Computed values

Q: What does r2SCANh give for SrMg8Hg3Zn4S16 (I-4m2)?
A: The formation energy is -1.25 eV per atom.

Task: estimate the r2SCAN+D3 result for 1T-chromium ditelluride.
Answer: exfoliation energy 32.0 meV/Å² and exfoliation energy without the dispersion term 10.93 meV/Å²

Q: What does r2SCAN meta-GGA give for Nb2CBi2 (R-3m)?
A: The volume is 21.5 Å³ per atom.

Q: What does r2SCAN+rVV10 give for SrAgTeF (P4/nmm)?
A: The density is 6.38 g/cm³, the energy above competing phases is -25 meV/atom and the cohesive energy is 4.30 eV/atom.

Q: What does HSE06+D3 give for Cu3TaSe2S2 (Cmm2)?
A: The theoretical least direct gap is 3.11 eV, the theoretical band gap with spin-orbit coupling is 2.53 eV, the density is 5.94 g/cm³ and the energy above competing phases is 0 meV/atom.

Task: estimate the HSE06 hybrid DFT result for CuSi31B16P16 (C2).
Answer: theoretical band gap 0.06 eV

Q: What does r2SCAN meta-GGA give for Ca24Hf3IrO32 (Pm-3m)?
A: The volume is 14.3 Å³ per atom.

Q: What does r2SCAN meta-GGA give for a (201)-oriented surface of Rb2AgIn7 (P-4m2)?
A: The surface energy is 0.46 J/m².

Q: What does r2SCAN meta-GGA give for Ti6Rh7Al16 (Fm-3m) (remark: the magnetic order is undecided)?
A: The magnetic moment is 0.02 μB per atom.

Q: What does HSE06 hybrid DFT give for BaMg2F6 (Pnma)?
A: The theoretical band gap is 9.09 eV.

Q: What does HSE06 hybrid DFT give for SrNi4O8 (R-3m)?
A: The formation energy is -1.26 eV per atom.

Task: estimate the r2SCAN meta-GGA result for a (101)-oriented surface of PtIn (C2/m).
Answer: surface energy 1.16 J/m²